At the LAK on r2SCAN geometries level, an O atom (bonded to 2 Ga and 1 Zn; 3.07 Å from the defect) at interstitial H (charge +1; as a hydroxyl; nearest metals Ga at 2.4 Å, In at 2.6 Å, Zn at 2.8 Å, Ga at 3.2 Å and Zn at 3.3 Å) in reduced-density amorphous InGaZnO₄ (ρ = 4.75 g cm⁻³) (remark: such values missed their lab check; a learned potential made the glass) shows a ¹⁷O QCC (C_Q) of 3.52 MHz.